DFT results

Formula; Space group; Method; Shear modulus of elasticity [GPa]; Modulus of elasticity [GPa]; Poisson coefficient; Calculated density [g/cc]; Bulk modulus of elasticity [GPa]; Universal elastic anisotropy index
Sr(PF6)F; P-1, triclinic; r2SCAN; 13.5; 35.9; 0.32; 3.56; 30.7; 5.0